formula  space group  system  functional  result  experiment
Ba4Zn2Al  R-3m, No. 166  -  r2SCAN  formation energy -0.11 eV/atom  -
Ba2Cu2PSbF2  P4mm, No. 99  -  PBEsol  formation energy -1.73 eV/atom  -
Ni3Au  P63/mmc  on the lattice of Ni3In  HSEsol  net magnetic moment 0.58 μB/atom  unstrained Ni0.75Au0.25 (alloy, Fm-3m): saturation moment per atom = 0.32 μB (quenched solid solution, from saturation magnetisation extrapolated to 0 K)
YGaBr6  Fm-3m, No. 225  -  LDA  lowest optical phonon at the zone centre (negative if imaginary) -45.94 cm⁻¹  -